Computed values

With PBEsol, we obtain for orthorhombic La3Pd4Ga4 (space group Immm) (constrained to the La3Pd4Si4 lattice) a DOS near EF (about ±0.4 eV) of 0.773 states/eV per atom.